Computed values

Q: What does PET-MAD-S 1.6 (machine-learned potential) give for Ag<sub>3</sub>Br<sub>2</sub>I (I4/mmm, no. 139) (remark: without LO-TO splitting)?
A: The highest optical phonon frequency at Γ is 126 cm-1.